DFT results

Compound  Space group  System  Functional  Result
tetragonal Pd5Ti3  No. 123  Hf substituting for Ti (next to 9 Pd and 5 Ti), 1/12 substitution  DFT (r2SCAN)  a-axis lattice constant 3.289 angstrom; unit-cell parameter c 11.47 angstrom; average distance from the dopant site to its 14 nearest neighbors 2.957 angstrom; per-atom volume change ΔV/V_0 1.024 %
orthorhombic ordered ZnS0.75Te0.25  No. 38  P substituting for Te, 1/4 substitution  DFT (r2SCAN)  a-axis lattice constant 3.839 angstrom; lattice parameter b 7.854 angstrom; unit-cell parameter c 11.21 angstrom; average distance from the dopant site to its 4 nearest neighbors 2.291 angstrom; per-atom volume change ΔV/V_0 -2.687 %
In16MgSe15  P3m1  -  r²SCAN+rVV10  a-axis lattice constant 8.047 angstrom; unit-cell parameter c 16.50 angstrom
monoclinic WSrO4  No. 15  -  DFT (r2SCAN)  a-axis lattice constant 7.681 angstrom; lattice parameter b 11.93 angstrom; unit-cell parameter c 5.432 angstrom
BaPt2Al2  I4/mmm  Pd substituting for Pt, 25% Pd  DFT (r2SCAN)  a-axis lattice constant 4.236 angstrom; unit-cell parameter c 12.11 angstrom; average distance from the dopant site to its 4 nearest neighbors 2.542 angstrom; per-atom volume change ΔV/V_0 0.375 %
orthorhombic ordered In0.5Al0.5P0.75As0.25  No. 35  Cd substituting for Al, 1/8 substitution  DFT (r2SCAN)  a-axis lattice constant 8.129 angstrom; lattice parameter b 8.157 angstrom; unit-cell parameter c 5.760 angstrom; average distance from the dopant site to its 4 nearest neighbors 2.570 angstrom; per-atom volume change ΔV/V_0 1.302 %
RhSn2  I4/mcm  Si substituting for Rh, 1 in 8  DFT (r2SCAN)  a-axis lattice constant 6.525 angstrom; unit-cell parameter c 5.690 angstrom; average distance from the dopant site to its 10 nearest neighbors 2.838 angstrom; per-atom volume change ΔV/V_0 2.479 %
hexagonal HfCo6Ge4  No. 187  -  DFT (r2SCAN)  a-axis lattice constant 6.691 angstrom; unit-cell parameter c 3.573 angstrom; D_calc 9.862 g/cm³; average nearest-neighbor distance 2.356 angstrom; mean separation ⟨d⟩ between cobalt and its 11 closest neighbors 2.565 angstrom
triclinic Sn2TaS4Se2  No. 1  -  r²SCAN+D3(BJ)  a-axis lattice constant 3.599 angstrom; lattice parameter b 5.994 angstrom; unit-cell parameter c 9.979 angstrom
WPt5  Cmmm  -  DFT (r2SCAN)  a-axis lattice constant 3.919 angstrom; lattice parameter b 11.78 angstrom; unit-cell parameter c 3.982 angstrom; D_calc 20.94 g/cm³; average nearest-neighbor distance 2.717 angstrom; separation of the closest pair of atoms 2.699 angstrom
M-TaGdO4  -  F substituting for O (4-fold site), 12.5% F substitution  DFT (PBEsol)  a-axis lattice constant 6.945 angstrom; lattice parameter b 11.10 angstrom; unit-cell parameter c 5.102 angstrom; average distance from the impurity site to its closest neighbour 2.131 angstrom; per-atom volume change ΔV/V_0 2.553 %
L12 Rh3Ti  -  Ge substituting for Ti, 1/8 substitution  DFT (r2SCAN)  a-axis lattice constant 3.819 angstrom; average distance from the dopant site to its 12 nearest neighbors 2.698 angstrom; per-atom volume change ΔV/V_0 -0.105 %
tetragonal MoCo5Si4  No. 123  -  DFT (PBEsol)  a-axis lattice constant 2.676 angstrom; unit-cell parameter c 15.08 angstrom; D_calc 7.730 g/cm³; average nearest-neighbor distance 2.379 angstrom; mean separation ⟨d⟩ between molybdenum and its 12 closest neighbors 2.667 angstrom
tetragonal Rh5ZrSi  No. 123  Pd substituting for Rh (11-fold site), 1/20 substitution  DFT (r2SCAN)  a-axis lattice constant 3.968 angstrom; unit-cell parameter c 6.648 angstrom; average distance from the dopant site to its 2 nearest neighbors 2.435 angstrom; per-atom volume change ΔV/V_0 0.232 %
monoclinic TeSO4  No. 9  -  hybrid DFT (HSE06)  a-axis lattice constant 7.833 angstrom; lattice parameter b 12.44 angstrom; unit-cell parameter c 4.517 angstrom
trigonal Al3Sr3Ge2SbO14  No. 150  -  DFT (r2SCAN)  a-axis lattice constant 8.311 angstrom; unit-cell parameter c 5.052 angstrom